MgZn₄SeTe₄ [R3m] (under 4 GPa) was studied in OFR2, where its computed Eg equals 1.12 eV.